Calculated properties

ZrSnPtSe4S2 (Cm) by hybrid DFT (HSE06) (remark: doubtful: it includes the strain energy of another functional's geometry) => E_mix (ref. ZrSnPtS6 and ZrSnPtSe6, both Cm) -1.335 meV atom⁻¹